r2SCAN + transition-state theory gives O interstitial in amorphous InGaZnO4 (cooling rate 270 K/ps) (mean over sites) (remark: a learned potential made the glass; not checked against measurements; it may sooner change its charge at some sites; a lower hop is often missed) a lg of the lowest-barrier migration-hop rate of the surplus oxide ion in s⁻¹, charge -2, at 100 °C of 2.7, a lg of the lowest-barrier migration-hop rate of the surplus oxide ion in s⁻¹, charge -2, at 250 °C of 5.6 and a lg of the lowest-barrier migration-hop rate of the surplus oxide ion in s⁻¹, charge -2, at 400 °C of 7.2.